DFT results

Compound & System & Method & Remark & min. Hf-O bond distance [Å] & max. Hf-O bond distance [Å] & min. Hf-F bond distance [Å] & max. Hf-F bond distance [Å] & Hf–F(ads) bond length [Å] \\
\hline
a-HfO$_2$ with F coverage of 6.7 nm⁻² & surface Hf atom (bonded to 3 O and 3 F, and to F of the adsorbate; 2.7 Å below the adsorbate-free surface's top heavy atom) beside intact adsorbed XeF2, 0.84 nm⁻² coverage & r2SCAN+rVV10 & one small patch, and a learned potential made the glass; the surface is metastable, as it has a lower form; at best metastable, as a reacted form is lower & 1.97 & 2.04 & 2.20 & 2.32 & 2.19 \\